Formula  Case  Theory  Remark  Photon energy at which the O K-edge absorption cross section first reaches 0.25 Mb [eV]  Spectral centroid E_c of the oxygen K-edge absorption in the range 528 to 548 eV [eV]  O K-edge XANES peak energy (peak 1 of 4) [eV]  O K-edge XAS peak position (peak 2 of 4) [eV]  Position of the 3rd of 4 oxygen K-edge X-ray absorption peaks [eV]  Photon energy of the 4th of 4 absorption maxima at the oxygen K edge [eV]
underdense amorphous InGaZnO4 of density 4.75 g/cm³  O atom (of a hydroxyl; neighbours Ga at 1.97 Å (which has 4 O), In at 2.24 Å (5 O), Zn at 2.31 Å (5 O); H at 0.966 Å; 0.97 Å from the defect) at interstitial H (charge +1; as a hydroxyl; nearest metals Ga at 2.4 Å, In at 2.6 Å, Zn at 2.8 Å, Ga at 3.2 Å and Zn at 3.3 Å), 1 eV line broadening, absolute energy scale set by the measured peak of ZnO  LAK with a full core hole on r2SCAN geometries  such values missed their lab check; a learned potential made the glass  532.53  539.09  534.9  537.9  540.6  546.5